(100) tetragonal Mg3MnO4 surface (space group #139), 8.5 Å film / BEEF-vdW (remark: not the ground state; doubtful: it includes the strain energy of another functional's geometry) / surface energy: 0.8 J/m²
(010) orthorhombic Pd3Cu2In surface (space group #65), 12.3 Å film / DFT (r2SCAN) / density of states within about 0.2 eV of the Fermi level: 0.272 states/eV per atom